r2SCAN+rVV10 run on SiMe2(NMe2)2 adsorbed on TiN(111), with a full layer of O in the places of the next N, and H on one O in three, molecular adsorbate, areal density 1.08 nm⁻² (remark: not checked against measurements; an idealized termination; at best metastable, as a reacted form is lower in r2SCAN+rVV10) finished: adsorption energy (negative if bound) = -1.20 eV
r2SCAN+rVV10 run on coherent epitaxial Ta film on Mg(0001) finished: lower principal misfit strain (positive if stretched) (against its own bcc (110)) = -3.6 %, higher principal misfit strain (positive if stretched) (against its own bcc (110)) = 18.1 %, biaxial misfit strain (positive if stretched) (against fcc (111) at the same volume per atom) = 8.2 %
r2SCAN meta-GGA run on amorphous indium-gallium-zinc oxide with a cation ratio of In:Ga:Zn = 10:1:1 (remark: a learned potential made the glass; not checked against measurements) finished: mean electron effective mass = 0.200 m_e
r2SCAN meta-GGA run on wurtzite AlN (space group P63mc), Si on Al's site next to a vacancy of Al, in its lowest form at each charge (remark: not checked against measurements) finished: transition level above valence band (0/-1) = 1.56 eV, pressure coefficient of the transition level's height above the valence band (0/-1) = 5 meV/GPa, pressure coefficient of the transition level's depth below the conduction band (0/-1) = 37 meV/GPa